First-principles data

Formula	Space group	System	Method	Remark	Result
ligand-exchange pathway from TiI4 + Zn(C2H5)2 to Ti(C2H5)I3 + Zn(C2H5)I in the gas phase	-	-	ωB97M-V//ωB97X-D3(BJ)	not checked against measurements	reaction enthalpy ΔHr (298 K) -50.5 kJ mol⁻¹; Gibbs free energy of reaction at 100 °C and 1 bar -59.2 kJ mol⁻¹; Gibbs free energy of reaction at 200 °C and 1 bar -61.9 kJ mol⁻¹; Gibbs free energy of reaction at 300 °C and 1 bar -64.8 kJ mol⁻¹; Gibbs free energy of reaction at 400 °C and 1 bar -67.7 kJ mol⁻¹
reaction Ru(dmbd)(CO)3(g) + 15/2 O2(g) → Ru(s) + 9 CO2(g) + 5 H2(g)	-	dmbd: 2,3-dimethylbutadiene	optB88-vdW//rev-vdW-DF2	this method missed its lab check, putting depositions too far uphill	electronic energy change of the reaction, ΔE -29.79 eV; reaction free energy at 200 °C with each gas at 1 bar -33.28 eV; reaction free energy at 300 °C with each gas at 1 bar -33.86 eV; reaction free energy at 400 °C with each gas at 1 bar -34.45 eV
α-quartz silicon(IV) oxide	-	point defect Fe_i, charge +1, spin 3/2, about C2 symmetry, nucleus: O with 2 Si at 1.64 to 1.65 Å and 1 Fe at 2.11 Å, 2.11 Å from the atom with the most spin, mean of 2 alike	HSE06	-	p-projected spin magnetization within the atom's PAW sphere 0.010 electrons
CH2CN adsorbed on Mo(110)	-	-	RPBE//rev-vdW-DF2	the same calculation in rev-vdW-DF2 missed its lab check	formation energy taking CH4(g), NH3(g) and H2(g) as reference states 2.24 eV
magnesium monoxide (MgO)	-	point defect V_Mg, in its lowest form at each charge	HSEsol	the supercell may bias an open shell's anisotropy; not checked against measurements	lower bound over defect orientations of the formation energy change per unit tensile biaxial strain in the (001) plane, charge -1, Fermi level at VBM -56 meV/%; upper bound over defect orientations of the formation energy change per unit tensile biaxial strain in the (001) plane, charge -1, Fermi level at VBM -27 meV/%; lowest slope of formation energy vs. tensile strain among defect orientations, uniaxial stress along [110], charge -1, Fermi level at the valence band maximum -26 meV/%; upper limit over orientations of the formation energy vs. tensile strain slope, uniaxial stress along [110], charge -1, Fermi energy at the valence band edge -13 meV/%
(0001) face of beta-Si3N4 bearing 6.0 NH2 and 6.0 NH species per square nanometre	-	Cl atom (in Cl4H2NSi2; bonded to Si; Cl-Si 2.09 Å) of the adsorbed product of the step N-Si(SiCl3)Cl2* + NH3 → N-Si(SiCl3)Cl(NH2)* + HCl (earlier: Si2Cl6 binds at N-H and loses Cl as HCl; SiCl3 = trichlorosilyl), coverage 0.67 per nm²	HSE06 ΔSCF on r2SCAN+rVV10 geometries	its lab check passed, but had no case like this; the product may have lower forms	Cl 2p3/2 BE (vs. E_vac of the adsorbate-free surface, one-point calibration to experiment) 203.76 eV
OH⁻ attack on Si(GeH3)F2–H (molecular model of SiGe) in water with rupture of the Si–H bond	-	3 further explicit waters, etchant at 1 mol/L, associative path	ωB97M-V/SMD//B3LYP-D4	this method missed its lab check; no saddle was found, so a constrained structure stands in for it	E_elec rel. to isolated reactants (TS1, Si-O formation/H transfer) -24.5 kJ mol⁻¹
Si0.5Ge0.5(100)-(2×1):H (one H per dimer atom)	-	etch step (*Si)Si(OH)3 + H2O(g) + H2O(g) → *SiH + H2O(g) + Si(OH)4(g) (H2O breaking the last Si-Si back bond, with a second H2O as the proton's relay; once the site has reacted with 2 H2O), at the Si that starts bonded to O at 1.63, O at 1.64, O at 1.65 and Si at 2.36 Å, whose 2.36 Å bond breaks, 1.22 nm² cell	RPBE//r2SCAN+rVV10	not checked against measurements; may include the relief of strain in an etched pit; one random arrangement of the alloy	ΔE_rxn with reactants and products at infinite separation -1.70 eV; reaction energy from separated reactants to adsorbed products -1.44 eV; product desorption energy (total for both gas molecules) -0.26 eV
gaseous GaF3(CO)	-	name: carbonyltrifluorogallium	PBE0-D3(BJ)//ωB97X-D3(BJ)	not checked against measurements; DFT may falsely share the charge between the ion's pieces	adiabatic ionization energy (cation is a weakly bound complex of fragments) 12.14 eV
wurtzite AlN with 25% Mg and 12.5% Ta on the cation sublattice	-	(0001) film at 0% biaxial strain, one quasi-random Al30Mg12Ta6N48 cell, single domain	PBEsol	not checked against measurements	second-order elastic constant C11 286 GPa; second-order elastic constant C12 126 GPa; second-order elastic constant C13 110 GPa; second-order elastic constant C33 210 GPa; second-order elastic constant C44 86 GPa
the aqueous equilibrium [Cr(H2O)6]³⁺ + SO4²⁻ ⇌ [Cr(SO4)(H2O)5]⁺ + H2O	-	ligand, in any protonation state: sulfate	ωB97M-V/SMD//B3LYP-D4 with no outer waters	this method missed its lab check; the method's mean absolute error on like measurements is 8.1 log units	common logarithm of the equilibrium binding constant at 25 °C 18.6; ΔrG° at 25 °C -106.0 kJ mol⁻¹
the gas-phase dissociation Se(SiMe3)F⁻ (rearranged) → SeF + SiMe3⁻	-	-	ωB97M-V//ωB97X-D3(BJ)	not checked against measurements	reaction energy for dissociation at 0 K 4.49 eV
HfO2	Pca21	Ta on Hf's site, net spin 1 μB at charge 0 and 2 μB at charge -1	r2SCAN	this method missed its lab check	(0/−) thermodynamic transition level above the valence band edge 4.31 eV; (0/−) thermodynamic transition level below the conduction band edge 0.63 eV
solid C17H45GeN3Si4 (SMILES CC(C)(C)C1=[N+]([Si](C)(C)C)[Ge-]([N]([Si](C)(C)C)[Si](C)(C)C)[N]1[Si](C)(C)C)	-	molecular crystal, space group P21/c, 4 formula units per primitive cell	rev-vdW-DF2	-	mean Ge–N bond distance 2.024 angstrom; mean Si–N bond distance 1.756 angstrom; mean Si–C bond distance 1.885 angstrom; minimum intermolecular Ge–H distance 2.99 angstrom; closest intermolecular H···H contact 2.21 angstrom; minimum intermolecular C–H distance 2.85 angstrom
substitutional P on a threefold-coordinated Si site with three O neighbors near the 4H-SiC/SiO2 interface (polar faces)	-	4.6 Å into the amorphous SiO2 from interface 1, the Si face, (0001), of 4H-SiC against SiO2	HSE06	one site in one model; this method missed its lab check	isotropic P-31 HFC of the atom with the most spin, q = +1 2788.3 MHz
adsorbate-free TiN(100) versus a-Si3N4 with coverages of 4.3 NH2 nm⁻² and 4.3 NH nm⁻²	-	initial uptake of ZrCl4 after the inhibitor butanethiol (100 Pa; a layer with a one-molecule gap in each cell wherever it stays), precursor at 10 Pa	transition-state theory on optB88-vdW//r2SCAN+rVV10 (no better than guessing on published processes)	r2SCAN+rVV10 missed its lab check on sticking probabilities; first steps on ideal surfaces, not a film's selectivity; one patch of a glass that a learned potential made; the slab has a lower form; this approach missed its lab check on selectivity; uptake on Si3N4 may be too high; uptake on TiN(100) is rough	base-10 logarithm of the TiN(100)-to-Si3N4 uptake rate ratio at 150 °C -13.9; base-10 logarithm of the TiN(100)-to-Si3N4 uptake rate ratio at 250 °C -12.2; base-10 logarithm of the TiN(100)-to-Si3N4 uptake rate ratio at 350 °C -11.1
gas-phase dissociation SiH2(NHMe2) → SiH2 + HNMe2	-	-	r2SCAN-D4//ωB97X-D3(BJ)	not checked against measurements	BDE at 0 K 1.53 eV
wurtzite Al0.67Sc0.33N with 2.08% Ca and 2.08% Ti on the cation sublattice	-	stress-free, one quasi-random Al30Sc16TiCaN48 cell, single domain	r2SCAN	not checked against measurements	second-order elastic constant C11 301 GPa; second-order elastic constant C12 146 GPa; second-order elastic constant C13 130 GPa; second-order elastic constant C33 200 GPa; second-order elastic constant C44 100 GPa
gas-phase dissociative ionization e⁻ + EtNH2 → NHEt⁺ (rearranged) + H + 2 e⁻	-	parent molecule: ethylamine	ωB97M-V//ωB97X-D3(BJ)	-	thermochemical threshold at 0 K 9.47 eV
isolated neutral O–Kr diatomic system	-	lowest electronic state found, classical scattering by the repulsive part of the potential, by centre-of-mass energy	scalar-relativistic Hartree-Fock	not checked against measurements	transport cross section at 100 eV 2.61 Å²; transport cross section at 300 eV 1.58 Å²; transport cross section at 1000 eV 0.744 Å²; transport cross section at 3000 eV 0.329 Å²
free-standing (111) slab of polar orthorhombic (Pca21) ZrO2 with 5 cation layers	-	polar axis c, with 3 NH3 taken up on each face per 46 Å² cell	r2SCAN+rVV10	not checked against measurements; includes the effect of the field from its faces' net charge	slab energy in excess of the bulk crystal and free NH3 at 0 K, divided by the total area of both surfaces 0.482 J m⁻²; formation energy relative to monoclinic P21/c bulk and gas-phase NH3 at 0 K 172.5 meV per cation; adsorption energy per NH3 relative to the bare film (negative if favorable) -1.054 eV
AlN(10-10) passivated with one NH2 group on every outermost Al and one H atom on every outermost N	-	band of the antisymmetric Al-N stretch of NH bonded to three Al (mixed with the skeletal bend at NH bonded to three Al; skeletal bend at Al bonded to four N; 9 modes per cell), 0.9 nm² cell	rev-vdW-DF2	-	harmonic band position averaged over modes with intensities as weights 645 cm^-1
gaseous NFBr2	-	name: dibromofluoroamine	binary-encounter-Bethe (BEB) theory on Hartree-Fock orbitals with an ωB97M-V threshold	not checked against measurements	total EI cross section (12 eV) 0.227 Å²; total EI cross section (15 eV) 1.41 Å²; total EI cross section (20 eV) 3.55 Å²; total EI cross section (30 eV) 6.58 Å²; total EI cross section (50 eV) 9.16 Å²; total EI cross section (70 eV) 9.76 Å²
t-HfO2 (space group P42/nmc) with uncompensated vacancies on 1.56% of the O sublattice	-	clamped to the polar phase's (111) plane at +2% biaxial strain, in its own lowest orientation, Hf32O63 cell	LDA	not checked against measurements; the tetragonal cell is distorted, and is tetragonal only on average	theoretical band-gap energy (counting any defect levels) 1.50 eV
a-InGaZnO4 at a low density of 5.24 g/cm³	-	In atom (bonded to 5 O at 2.05 to 2.28 Å), defect-free, quenched sample 3	LAK on r2SCAN geometries	such values missed their lab check, which had only other elements; a learned potential made the glass	quadrupole coupling constant C_Q of ¹¹⁵In 203 MHz
adlayer of ScCp on Al/Sc-terminated Al3Sc(111)	-	2.03 nm² cell	r2SCAN+rVV10//rev-vdW-DF2	not checked against measurements; may be too high, as it was run without spin	average formation energy per adsorbed species at 0.5 per square nanometre, referred to solid scandium and the gases CH4 and H2 4.05 eV; average formation energy per adsorbed species at 1.0 per square nanometre, referred to solid scandium and the gases CH4 and H2 4.01 eV; average formation energy per adsorbed species at 1.5 per square nanometre, referred to solid scandium and the gases CH4 and H2 4.02 eV; average formation energy per adsorbed species at 2.0 per square nanometre, referred to solid scandium and the gases CH4 and H2 4.05 eV; average formation energy per adsorbed species at 2.5 per square nanometre, referred to solid scandium and the gases CH4 and H2 4.06 eV; average formation energy per adsorbed species at 3.0 per square nanometre, referred to solid scandium and the gases CH4 and H2 4.08 eV
amorphous In-Zn oxide (In:Zn = 2:1)	-	O atom (bonded to 2 In and 2 Zn; 3.07 Å from the defect) at an O vacancy (charge 0; the missing O was bonded to 2 In and 2 Zn; nearest metals In at 1.7 Å, Zn at 2.2 Å, In at 2.4 Å, Zn at 2.6 Å and Zn at 3.3 Å)	LAK on r2SCAN geometries	such values missed their lab check; a learned potential made the glass; the sign means little, as η is near 1	¹⁷O C_Q 0.82 MHz
isolated neutral Mn–Sr diatomic system	-	lowest electronic state found, spin-unrestricted	scalar-relativistic r2SCAN	-	mean-square total spin ⟨S²⟩ at a distance of 0.25 Å 0.76; mean-square total spin ⟨S²⟩ at a distance of 0.3 Å 0.76; mean-square total spin ⟨S²⟩ at a distance of 0.35 Å 8.75; mean-square total spin ⟨S²⟩ at a distance of 0.4 Å 8.75; mean-square total spin ⟨S²⟩ at a distance of 0.45 Å 8.75; mean-square total spin ⟨S²⟩ at a distance of 0.5 Å 0.76
wurtzite-structure GaN with 8.33% of its cation sites occupied by La	-	(0001) film at -3% biaxial strain, one quasi-random Ga44La4N48 cell, single domain	PBEsol	not checked against measurements	second-order elastic constant C11 319 GPa; second-order elastic constant C12 160 GPa; second-order elastic constant C13 117 GPa; second-order elastic constant C33 359 GPa; second-order elastic constant C44 67 GPa
the gas-phase dissociative ionization e⁻ + SnH(OH)3 → SnH(OH)2 + OH⁺ + 2 e⁻	-	-	ωB97M-V//ωB97X-D3(BJ)	not checked against measurements	thermochemical threshold at 0 K 16.87 eV
the gas-phase ion-pair formation e⁻ + C2H5 → CH3CH⁺ (rearranged) + H⁻ + e⁻	-	parent molecule: ethyl radical	ωB97M-V//ωB97X-D3(BJ)	not checked against measurements	thermochemical threshold at 0 K 11.01 eV
the gas-phase dissociative ionization e⁻ + SiMe2(NEt2) → SiMe2 + NEt2⁺ (rearranged) + 2 e⁻	-	-	r2SCAN-D4//ωB97X-D3(BJ)	not checked against measurements	thermochemical threshold at 0 K 8.19 eV